First-principles data

C (Fd-3m), As on C's site next to interstitial H, in its lowest form at each charge by r²SCAN (remark: the pair may not be bound) => lowest principal elastic dipole moment at charge +1 and EF = Ev (positive sign: defect expands the lattice) 34.2 eV, intermediate principal double-force moment of the defect (elastic dipole, positive = expansive), charge +1, Fermi level at the top of the valence band 36.4 eV, maximum principal elastic dipole, charge +1, EF − E_VBM = 0 (positive for expansion) 66.0 eV